First-principles data

Formula	Symmetry	Method	La 5d orbital occupancy per atom	Occupied La 5d band center relative to the Fermi level [eV]	La 4f orbital occupancy per atom	Occupied La 4f band center relative to the Fermi level [eV]	O 2p orbital occupancy per atom	Occupied O 2p band center relative to the Fermi level [eV]
La4ON3	Pm-3m	r2SCAN	1.4	-2.66	0.2	-2.42	4.8	-4.78